Simulation summary

Within DFT (r2SCAN), a neutral C interstitial in Zr$_{4}$AlC$_{3}$ in P6$_{3}$/mmc (periodic cell with 48 atoms) is found to have a largest displacement magnitude among host-lattice atoms of 0.122 angstrom.
Within DFT (r2SCAN), Co$_{2}$Ni$_{2}$Ru$_{3}$ in Cm is found to have a total magnetic moment per atom of 0.92 μB/atom.
Within HISS, the (001) face of MgSnSi$_{2}$O$_{6}$ in C2/c (10.3 Å thick) (remark: doubtful: it includes the strain energy of another functional's geometry) is found to have an E$_{surf}$ of 0.75 J/m2.
Within r²SCAN-L, Sr substituting for La in CaLaPd$_{5}$P$_{2}$ in P4/mmm (1 in every 4 substituted) (remark: doubtful: it includes the strain energy of another functional's geometry) is found to have an energy of substitution of 0.80 eV.
Ti$_{2}$N$_{2}$S in Cmc2$_{1}$ was studied in PET-MAD-S 1.6 (machine-learned potential), where its heat of formation equals -1.48 eV atom⁻¹.
Within hybrid DFT (HSE06), the (110) face of Hf$_{3}$RuPd$_{2}$ in P4/mmm (9.0 Å thick) is found to have a calculated E$_{gap}$ of 0.00 eV.
Ca$_{2}$RhAgN in P4/mmm was studied in DFT (PBEsol), where its mean density of states in a window of roughly ±0.4 eV centred on E$_{F}$ equals 0.378 states/eV per atom.
Mg8Bi in I4/mmm was studied in hybrid DFT (HSE06), where its mean density of states in a window of roughly ±0.4 eV centred on E$_{F}$ equals 0.350 states/eV per atom.
Within DFT (r2SCAN), the (10$\bar{1}$0) face of Ca$_{3}$CuIn$_{3}$Si$_{2}$ in P$\bar{6}$2m (12.5 Å thick) is found to have a vacuum work function of 3.13 eV.
Bi substituting for Se (next to 1 Mo and 2 V) in MoVSe$_{4}$ in Pmma (1 in every 16 substituted) was studied in OFR2 (remark: doubtful: it includes the strain energy of another functional's geometry), where its energy of substitution equals 1.80 eV.
A neutral U vacancy in rhombohedral UCaO$_{4}$ (relative to the pure elements, supercell of 24 atoms) was studied in hybrid DFT (HSE06) (remark: doubtful: it includes the strain energy of another functional's geometry), where its E$_{form}$ equals 23.96 eV.
The (010) face of RuSb in Pnma (3.8 Å thick) was studied in hybrid DFT (HSE06), where its mean density of states in a window of roughly ±0.4 eV centred on E$_{F}$ equals 0.808 states/eV per atom.